Computed values

Zr₃SnO₈ (P2)
functional: r2SCAN meta-GGA
mass density: 5.85 g cm⁻³
energy relative to the most stable decomposition products: 46 meV/atom
E_coh: 6.82 eV per atom

CsAuSe (Cmcm)
functional: rev-vdW-DF2
mass density: 6.33 g cm⁻³
energy relative to the most stable decomposition products: -31 meV/atom

MnRhGe₄ (I4/mcm)
functional: r2SCAN meta-GGA
mass density: 7.62 g cm⁻³
energy relative to the most stable decomposition products: 148 meV/atom
E_coh: 4.15 eV per atom
density of states at the Fermi level: 0.46 per eV per atom

Ca3Pt7Si4 (C2/m)
functional: r2SCAN meta-GGA
mass density: 11.19 g cm⁻³
energy relative to the most stable decomposition products: 42 meV/atom
E_coh: 5.61 eV per atom
density of states at the Fermi level: 0.35 per eV per atom

wurtzite cadmium oxide
functional: r2SCAN meta-GGA
mass density: 6.56 g cm⁻³
E_coh: 3.13 eV per atom
lab value: CdO (rock-salt, Fm-3m): density = 8.15 g/cm³; CdO (rocksalt, Fm-3m): cohesive energy = 3.2 eV per atom

ZnBeTe₂ (P-4m2)
functional: r2SCAN meta-GGA
mass density: 5.34 g cm⁻³
energy relative to the most stable decomposition products: 19 meV/atom

La10Bi8O27 (P1)
functional: r2SCAN meta-GGA
mass density: 7.10 g cm⁻³
energy relative to the most stable decomposition products: 3 meV/atom
E_coh: 5.65 eV per atom

Ba6PdPt (P-31c)
functional: r2SCAN meta-GGA
mass density: 4.66 g cm⁻³
energy relative to the most stable decomposition products: 21 meV/atom
E_coh: 3.19 eV per atom
density of states at the Fermi level: 0.74 per eV per atom

Pt₃Bi₂Se₂ (I2₁3)
functional: DFT (PBEsol)
mass density: 12.47 g cm⁻³
energy relative to the most stable decomposition products: 33 meV/atom
density of states at the Fermi level: 0.23 per eV per atom

Li₃Zn₂F₇ (Cmc2₁)
functional: r2SCAN meta-GGA
mass density: 3.90 g cm⁻³
energy relative to the most stable decomposition products: 30 meV/atom
E_coh: 4.00 eV per atom

MgZnSe₂ (Pmn2₁)
functional: r2SCAN+rVV10
mass density: 4.25 g cm⁻³
energy relative to the most stable decomposition products: 25 meV/atom
E_coh: 3.35 eV per atom

SnTaS₂ (P6₃/mmc)
functional: DFT (PBEsol)
mass density: 7.40 g cm⁻³
energy relative to the most stable decomposition products: -19 meV/atom
density of states at the Fermi level: 0.23 per eV per atom
lab value: density = 7.31 g/cm³ (density from cell, neutron powder diffraction)

AgCuCdSiTe₄ (I-4)
functional: r2SCAN+rVV10
mass density: 5.85 g cm⁻³
energy relative to the most stable decomposition products: 12 meV/atom
E_coh: 3.13 eV per atom

ZrSn2 (Fddd)
functional: r2SCAN meta-GGA
mass density: 7.98 g cm⁻³
energy relative to the most stable decomposition products: -45 meV/atom
E_coh: 4.51 eV per atom
density of states at the Fermi level: 0.34 per eV per atom

neodymium hexaboride (Pm-3m)
functional: r2SCAN meta-GGA
mass density: 4.94 g cm⁻³
energy relative to the most stable decomposition products: -96 meV/atom
density of states at the Fermi level: 0.10 per eV per atom
lab value: density = 4.95 g/cm³ (cubic, theoretical density from lattice)

InB₃O₆ (Pca2₁)
functional: r2SCAN meta-GGA
mass density: 4.84 g cm⁻³
energy relative to the most stable decomposition products: 105 meV/atom
E_coh: 6.11 eV per atom

Sm3Co6Sn5 (Immm)
functional: r2SCAN meta-GGA
mass density: 8.68 g cm⁻³
energy relative to the most stable decomposition products: 83 meV/atom
density of states at the Fermi level: 0.65 per eV per atom

Ca5VN5 (Pbcm)
functional: r2SCAN meta-GGA
mass density: 3.18 g cm⁻³
energy relative to the most stable decomposition products: -81 meV/atom
E_coh: 4.83 eV per atom

BaRhIn₃Sn (Pmma)
functional: r2SCAN meta-GGA
mass density: 7.45 g cm⁻³
energy relative to the most stable decomposition products: 56 meV/atom
E_coh: 3.50 eV per atom
density of states at the Fermi level: 0.31 per eV per atom

Sb₂AsS₂ (C2/m)
functional: r2SCAN meta-GGA
mass density: 4.98 g cm⁻³
energy relative to the most stable decomposition products: -5 meV/atom
E_coh: 2.98 eV per atom
lab value: density = 5.21 g/cm³ (pääkkönenite, calculated from X-ray cell)

ZnSbO₃ (R3)
functional: r2SCAN meta-GGA
mass density: 6.58 g cm⁻³
energy relative to the most stable decomposition products: 174 meV/atom
E_coh: 3.90 eV per atom

CaLaMnTaO6 (Pc)
functional: r2SCAN+U
mass density: 6.60 g cm⁻³

Fe₈Zn (I4/mmm)
functional: r2SCAN meta-GGA
mass density: 7.95 g cm⁻³
energy relative to the most stable decomposition products: 14 meV/atom
E_coh: 4.30 eV per atom
density of states at the Fermi level: 0.60 per eV per atom

potassium orthovanadate (I-42m)
functional: r2SCAN meta-GGA
mass density: 2.40 g cm⁻³
energy relative to the most stable decomposition products: 71 meV/atom
E_coh: 4.62 eV per atom

Ta₂PtBe₂ (P4/mbm)
functional: r2SCAN meta-GGA
mass density: 14.50 g cm⁻³
energy relative to the most stable decomposition products: -65 meV/atom
E_coh: 6.41 eV per atom
density of states at the Fermi level: 0.31 per eV per atom

Y2(CN2)3 (R-3c)
functional: r2SCAN meta-GGA
mass density: 2.77 g cm⁻³
energy relative to the most stable decomposition products: 7 meV/atom
E_coh: 6.37 eV per atom

TaBe2B2 (I4/mmm)
functional: r2SCAN meta-GGA
mass density: 8.52 g cm⁻³
energy relative to the most stable decomposition products: 50 meV/atom
E_coh: 5.98 eV per atom
density of states at the Fermi level: 0.27 per eV per atom

ZnBeO2 (Pna21)
functional: r2SCAN meta-GGA
mass density: 4.91 g cm⁻³
energy relative to the most stable decomposition products: 27 meV/atom
E_coh: 5.02 eV per atom

Ge₂AsTe₆ (C2/c)
functional: r2SCAN+rVV10
mass density: 6.40 g cm⁻³
energy relative to the most stable decomposition products: 96 meV/atom
E_coh: 2.85 eV per atom
density of states at the Fermi level: 0.42 per eV per atom

antifluorite potassium sulfide
functional: r2SCAN meta-GGA
mass density: 1.81 g cm⁻³
E_coh: 2.81 eV per atom
lab value: density = 1805 kg/m³ (287 K), cohesive energy = 2.89 eV per atom (heats of formation)

Ni₆Sn₂Sb (I4mm)
functional: r2SCAN+rVV10
mass density: 9.03 g cm⁻³
energy relative to the most stable decomposition products: 115 meV/atom
E_coh: 4.44 eV per atom
density of states at the Fermi level: 0.51 per eV per atom

ScGaO₃ (Pnma)
functional: r2SCAN meta-GGA
mass density: 5.40 g cm⁻³
energy relative to the most stable decomposition products: 56 meV/atom
E_coh: 5.99 eV per atom